Calculated properties

Formula & Space group & Functional & Remark & E$_{form}$ [eV per atom] \\
\hline
CH7N3O3 & P21/c & r2SCAN meta-GGA & doubtful: it includes the strain energy of another functional's geometry & -0.3 \\
NbRuCo2 & Amm2 & DFT (PBEsol) & - & -0.1 \\
GdLi$_3$Sb$_2$ & P$\bar{3}$m1 & PET-OMat-S (machine-learned potential) & - & -0.8 \\
C$_3$H$_5$Cl$_5$NNb & Pna2$_1$ & HSE06+D3(BJ) & - & -0.6 \\
MnRu3 & Pmmn & SevenNet-0 (machine-learned potential) & - & 0.0 \\
Co$_2$YGe$_2$ & I4/mmm & vdW-DF-cx & - & -0.7 \\
Co$_6$Pt$_2$Fe & C2/m & MACE-MPA-0 (machine-learned potential) & - & 0.0 \\
Ga5InN6 & Pmm2 & PET-OMat-S (machine-learned potential) & - & -0.4 \\
MnPtO4 & C2/m & vdW-DF2 & doubtful: it includes the strain energy of another functional's geometry & -1.2 \\
Ga$_2$SeS & R3m & PET-OMat-S+D3(BJ) (machine-learned potential) & - & -0.6 \\
Na3YCl6 & R-3 & DFT (PBEsol) & - & -2.1 \\
Au$_2$Cs$_4$SbP & Amm2 & vdW-DF-cx & doubtful: it includes the strain energy of another functional's geometry & -0.5 \\